We ran r²SCAN on monoclinic Sn2Nb2O7 (C2/m) and found that its Δa/a0 in percent at a ΔV/V0 of 1% is 0.02, its percentage b-axis strain at 1% volumetric strain is 0.83 and its percentage change in lattice constant c for a volume change of 1% is 0.16.
When Nb2MoO6 (P2/c) is calculated with r²SCAN+U, the Δa/a0 in percent at a ΔV/V0 of 1% is 0.64, the percentage b-axis strain at 1% volumetric strain is 0.17 and the percentage change in lattice constant c for a volume change of 1% is 0.19.
We ran r²SCAN on tetragonal molybdenum phosphide (I4_1md) and found that its Δa/a0 in percent at a ΔV/V0 of 1% is 0.29 and its percentage change in lattice constant c for a volume change of 1% is 0.43.
We ran r²SCAN on orthorhombic Sc3GaO (Cmcm) and found that its Δa/a0 in percent at a ΔV/V0 of 1% is 0.34, its percentage b-axis strain at 1% volumetric strain is 0.40 and its percentage change in lattice constant c for a volume change of 1% is 0.26.
When orthorhombic calcium titanium oxide (Pnma) is calculated with r²SCAN, the Δa/a0 in percent at a ΔV/V0 of 1% is 0.33, the percentage b-axis strain at 1% volumetric strain is 0.34 and the percentage change in lattice constant c for a volume change of 1% is 0.33.
We ran r²SCAN on baddeleyite titania and found that its Δa/a0 in percent at a ΔV/V0 of 1% is 0.38, its percentage b-axis strain at 1% volumetric strain is 0.16 and its percentage change in lattice constant c for a volume change of 1% is 0.49.
We ran r²SCAN on rhombohedral K3MnCrO8 (R3m) and found that its Δa/a0 in percent at a ΔV/V0 of 1% is 0.37 and its percentage change in lattice constant c for a volume change of 1% is 0.25.
When Ba4Sn3O10 (I4/mmm) is calculated with r²SCAN, the Δa/a0 in percent at a ΔV/V0 of 1% is 0.33 and the percentage change in lattice constant c for a volume change of 1% is 0.35.
We ran r²SCAN on tetragonal MgRu2O6 (P4_2/mnm) and found that its Δa/a0 in percent at a ΔV/V0 of 1% is 0.39 and its percentage change in lattice constant c for a volume change of 1% is 0.22.
When Fe-langasite Sr3Fe3NbSi2O14 is calculated with r²SCAN+U, the Δa/a0 in percent at a ΔV/V0 of 1% is 0.40 and the percentage change in lattice constant c for a volume change of 1% is 0.20.
We ran r²SCAN on TiFeAs (P-62m) and found that its Δa/a0 in percent at a ΔV/V0 of 1% is 0.33 and its percentage change in lattice constant c for a volume change of 1% is 0.35.
We ran r²SCAN on LaCu2Si2 (I4/mmm) and found that its Δa/a0 in percent at a ΔV/V0 of 1% is 0.33 and its percentage change in lattice constant c for a volume change of 1% is 0.33.
When tetragonal In2TeS4 (I4/m) is calculated with r²SCAN+rVV10, the Δa/a0 in percent at a ΔV/V0 of 1% is 0.42 and the percentage change in lattice constant c for a volume change of 1% is 0.16.
When CuPt-ordered InAs0.5P0.5 is calculated with r²SCAN+rVV10, the Δa/a0 in percent at a ΔV/V0 of 1% is 0.33 and the percentage change in lattice constant c for a volume change of 1% is 0.33.
When rhombohedral Ba4IrO6 (R-3c) is calculated with r²SCAN, the Δa/a0 in percent at a ΔV/V0 of 1% is 0.37 and the percentage change in lattice constant c for a volume change of 1% is 0.26.
We ran r²SCAN on monoclinic bismuth pyrotitanate (C2/m) and found that its Δa/a0 in percent at a ΔV/V0 of 1% is -0.09, its percentage b-axis strain at 1% volumetric strain is 1.11 and its percentage change in lattice constant c for a volume change of 1% is 0.01.